Simulation summary

According to r2SCAN meta-GGA, a Zn atom (bonded to 4 O; 3.94 Å from the defect) at an O vacancy holding one H (charge -1; as H on metal; the missing O was bonded to 4 Zn; nearest metals Zn at 1.7 Å, Zn at 2.1 Å, Zn at 2.2 Å, Zn at 2.7 Å and Ga at 3.1 Å) in amorphous Ga-Zn oxide (Ga:Zn = 1:5) (remark: not checked against measurements; a learned potential made the glass; it may ionize in a larger cell; metals trap two of the electrons, and in HSE06 such forms are almost never as stable as charge +1; without the cell's charged background, about 0.2 eV higher per unit of positive charge; with the core hole its sign may differ) has an initial-state Zn 1s binding-energy shift (relative to its element's mean in the defect-free film) of 0.35 eV and an initial-state Zn 1s binding-energy shift (relative to the same atom without the defect) of 0.21 eV.
At the r2SCAN meta-GGA level, a Zn atom (bonded to 4 O; 2.30 Å from the defect) at an O vacancy (charge 0; the missing O was bonded to 1 In and 3 Zn; nearest metals In at 1.7 Å, Zn at 1.8 Å, Zn at 1.9 Å, Zn at 2.3 Å and Zn at 3.4 Å) in amorphous In-Zn-O with In:Zn = 1:3 (remark: not checked against measurements; a learned potential made the glass; with the core hole its sign may differ) shows an initial-state Zn 1s binding-energy shift (relative to its element's mean in the defect-free film) of 0.23 eV and an initial-state Zn 1s binding-energy shift (relative to the same atom without the defect) of -0.03 eV.
According to r2SCAN meta-GGA, a Zn atom (bonded to 4 O; 3.79 Å from the defect) at interstitial H (charge -1; as a hydroxyl; nearest metals Zn at 2.3 Å, Zn at 2.4 Å, Ga at 2.4 Å, Zn at 2.7 Å and Zn at 2.9 Å) in In-Ga-Zn oxide (amorphous, 1:3:6 metal atomic ratio) (remark: not checked against measurements; a learned potential made the glass; metals trap two of the electrons, and in HSE06 such forms are almost never as stable as charge +1; without the cell's charged background, about 0.2 eV higher per unit of positive charge; with the core hole its sign may differ) has an initial-state Zn 1s binding-energy shift (relative to its element's mean in the defect-free film) of 0.08 eV and an initial-state Zn 1s binding-energy shift (relative to the same atom without the defect) of -0.01 eV.
At the r2SCAN meta-GGA level, a Zn atom (bonded to 5 O; to 4 O without the defect; 2.57 Å from the defect) at interstitial H (charge +1; as a hydroxyl; nearest metals Zn at 2.3 Å, Zn at 2.4 Å, Zn at 2.5 Å, Zn at 2.6 Å and In at 2.7 Å) in In-Ga-Zn oxide (amorphous, 1:1:4 metal atomic ratio) (remark: not checked against measurements; a learned potential made the glass; without the cell's charged background, about 0.2 eV higher per unit of positive charge; with the core hole its sign may differ) shows an initial-state Zn 1s binding-energy shift (relative to its element's mean in the defect-free film) of -0.20 eV and an initial-state Zn 1s binding-energy shift (relative to the same atom without the defect) of 0.02 eV.
At the r2SCAN meta-GGA level, a Zn atom (bonded to 4 O; 2.98 Å from the defect) at an O vacancy holding two H (charge +2; as one H on metal and a hydroxyl; the missing O was bonded to 1 In, 1 Ga and 1 Zn; nearest metals In at 2.0 Å, Ga at 2.0 Å, Zn at 2.5 Å, Zn at 2.9 Å and Ga at 2.9 Å) in melt-quenched amorphous InGaZnO4 (quench rate 3 K/ps) (remark: not checked against measurements; a learned potential made the glass; without the cell's charged background, about 0.2 eV higher per unit of positive charge; with the core hole its sign may differ) shows an initial-state Zn 1s binding-energy shift (relative to its element's mean in the defect-free film) of 0.31 eV and an initial-state Zn 1s binding-energy shift (relative to the same atom without the defect) of 0.05 eV.
According to r2SCAN meta-GGA, a Zn atom (neighbours O at 1.93, 2.00 and 2.03 Å; H at 1.66 Å; nearest metal Zn at 2.57 Å; 1.66 Å from the defect) at interstitial H (charge -1; as H on metal; nearest metals Zn at 1.7 Å, Zn at 1.8 Å, Ga at 2.2 Å, Zn at 2.9 Å and Zn at 3.1 Å) in In-Ga-Zn oxide (amorphous, 1:1:2 metal atomic ratio) (remark: not checked against measurements; a learned potential made the glass; usually not the lowest form at this charge; includes a lasting rearrangement of the glass; without the cell's charged background, about 0.2 eV higher per unit of positive charge; with the core hole its sign may differ) has an initial-state Zn 1s binding-energy shift (relative to its element's mean in the defect-free film) of 0.62 eV and an initial-state Zn 1s binding-energy shift (relative to the same atom without the defect) of 0.54 eV.
At the r2SCAN meta-GGA level, a Zn atom (neighbours O at 1.88, 1.90 and 1.90 Å; nearest metal Zn at 2.90 Å; 2.54 Å from the defect) at an O vacancy (charge +2; the missing O was bonded to 2 In and 2 Zn; nearest metals In at 2.4 Å, Zn at 2.5 Å, Zn at 2.5 Å, In at 2.7 Å and Zn at 3.0 Å) in In-Ga-Zn oxide (amorphous, 5:1:3 metal atomic ratio) (remark: not checked against measurements; a learned potential made the glass; without the cell's charged background, about 0.2 eV higher per unit of positive charge; with the core hole its sign may differ) shows an initial-state Zn 1s binding-energy shift (relative to its element's mean in the defect-free film) of 0.88 eV and an initial-state Zn 1s binding-energy shift (relative to the same atom without the defect) of 1.28 eV.
According to r2SCAN meta-GGA, a Zn atom (bonded to 4 O; 3.69 Å from the defect) at an O vacancy holding one H (charge -1; as H on metal; the missing O was bonded to 1 In, 1 Ga and 1 Zn; nearest metals In at 2.0 Å, Zn at 2.1 Å, Ga at 2.6 Å, Ga at 3.2 Å and Zn at 3.5 Å) in In-Ga-Zn oxide (amorphous, 1:2:1 metal atomic ratio) (remark: not checked against measurements; a learned potential made the glass; metals trap two of the electrons, and in HSE06 such forms are almost never as stable as charge +1; includes a lasting rearrangement of the glass; without the cell's charged background, about 0.2 eV higher per unit of positive charge; with the core hole its sign may differ) has an initial-state Zn 1s binding-energy shift (relative to its element's mean in the defect-free film) of 0.13 eV and an initial-state Zn 1s binding-energy shift (relative to the same atom without the defect) of -0.22 eV.
At the r2SCAN meta-GGA level, a Zn atom (with a share of the trapped electrons; neighbours O at 1.93, 2.00 and 2.08 Å; nearest metal In at 2.52 Å; 1.8 Å from the defect) at an O vacancy holding one H (charge -1; as H on metal; the missing O was bonded to 1 In, 1 Ga and 1 Zn; nearest metals Zn at 1.8 Å, In at 1.8 Å, In at 2.8 Å, In at 2.9 Å and Ga at 3.1 Å) in In-Ga-Zn oxide (amorphous, 4:2:3 metal atomic ratio) (remark: not checked against measurements; a learned potential made the glass; metals trap two of the electrons, and in HSE06 such forms are almost never as stable as charge +1; without the cell's charged background, about 0.2 eV higher per unit of positive charge; with the core hole its sign may differ) shows an initial-state Zn 1s binding-energy shift (relative to its element's mean in the defect-free film) of 0.27 eV and an initial-state Zn 1s binding-energy shift (relative to the same atom without the defect) of 0.44 eV.
According to r2SCAN meta-GGA, a Zn atom (bonded to 4 O; to 5 O without the defect; 2.20 Å from the defect) at an O vacancy (charge +2; the missing O was bonded to 1 In and 3 Zn; nearest metals Zn at 2.2 Å, In at 2.3 Å, Zn at 2.5 Å, Zn at 2.5 Å and Zn at 3.4 Å) in amorphous In-Ga-Zn oxide (In:Ga:Zn = 3:1:2) (remark: not checked against measurements; a learned potential made the glass; without the cell's charged background, about 0.2 eV higher per unit of positive charge; with the core hole its sign may differ) has an initial-state Zn 1s binding-energy shift (relative to its element's mean in the defect-free film) of 0.62 eV and an initial-state Zn 1s binding-energy shift (relative to the same atom without the defect) of 0.79 eV.
According to r2SCAN meta-GGA, a Zn atom (bonded to 4 O; 2.12 Å from the defect) at an O vacancy (charge +2; the missing O was bonded to 4 Zn; nearest metals Zn at 2.1 Å, Zn at 2.4 Å, Zn at 2.5 Å, Zn at 2.9 Å and Ga at 3.0 Å) in amorphous Ga-Zn-O with Ga:Zn = 1:2 (remark: not checked against measurements; a learned potential made the glass; includes a lasting rearrangement of the glass; without the cell's charged background, about 0.2 eV higher per unit of positive charge; with the core hole its sign may differ) has an initial-state Zn 1s binding-energy shift (relative to its element's mean in the defect-free film) of 0.51 eV and an initial-state Zn 1s binding-energy shift (relative to the same atom without the defect) of 0.43 eV.
According to r2SCAN meta-GGA, a Zn atom (bonded to 4 O; 3.96 Å from the defect) at an O vacancy (charge +2; the missing O was bonded to 4 In; nearest metals In at 2.1 Å, In at 2.2 Å, In at 2.6 Å, In at 2.9 Å and In at 3.5 Å) in In-Ga-Zn oxide (amorphous, 2:1:1 metal atomic ratio) (remark: not checked against measurements; a learned potential made the glass; without the cell's charged background, about 0.2 eV higher per unit of positive charge; with the core hole its sign may differ) has an initial-state Zn 1s binding-energy shift (relative to its element's mean in the defect-free film) of 0.11 eV and an initial-state Zn 1s binding-energy shift (relative to the same atom without the defect) of 0.03 eV.